| compound | symmetry | case | theory | optical absorption coefficient at 589 nm (HSE06 bands) [per μm] | independent-particle optical dielectric constant from the HSE06 band structure | Abbe number from the HSE06 band structure |
|---|---|---|---|---|---|---|
| Mg2GeO4 | Fd-3m | wavelength: 589 | HSE06 with independent particles | 0 | 2.97 | 56.7 |